Simulation summary

Formula & Symmetry & System & Theory & Result \\
\hline
YNiSiN & - & (100)-cut slab, approximately 7 Å thick, indexed in the ordered unit cell, with Fe on the outermost Ni sites & r2SCAN & density of states within about 0.2 eV of the Fermi energy 0.306 states/eV per atom; spin polarization ratio near the Fermi energy 37.61 %; largest atomic spin magnetic moment 2.435 Bohr magnetons \\
Y3Rh2Sn & - & (101) film, about 10 Å thick (on the ordered crystal's own axes), with Pt for the outermost Rh & mBEEF & density of states within about 0.2 eV of the Fermi energy 0.653 states/eV per atom \\
MgScCu2Ga2(11-20) surface & #164 & 6.4 Å thick film & vdW-DF3-opt1 & density of states within about 0.2 eV of the Fermi energy 0.661 states/eV per atom \\
Sc4CoPd2Zn & #166 & - & AM05 & density of states within about 0.2 eV of the Fermi energy 0.632 states/eV per atom \\